Computed values

When TiTa$_2$C$_3$ (space group Immm) is calculated with r²SCAN, the shear elastic modulus is 230 GPa and the modulus of elasticity is 555 GPa.